DFT results

formula	case	functional	remark	final-state energy relative to the isolated neutral site and gas-phase H<sub>2</sub> [eV]
vacant O site near the interface of orthorhombic-phase HfO<sub>2</sub>(100) on amorphous SiO<sub>2</sub>	5.8 Å into the orthorhombic HfO2 from interface 1, total charge 0, reaction: among the atoms of the O vacancy + H2, a step that breaks Hf-H and forms Hf-H and Hf-H	DFT-r2SCAN	one path at one site in one model; not checked against measurements	-1.34
vacant O site near the interface of orthorhombic-phase HfO<sub>2</sub>(100) on amorphous Al<sub>2</sub>O<sub>3</sub>	0.7 Å into the amorphous Al2O3 from interface 1, total charge 0, reaction: the O vacancy + H2 → 2 H on its cations	r2SCAN+rVV10	one path at one site in one model; may include a change elsewhere in the stack; not checked against measurements	-1.27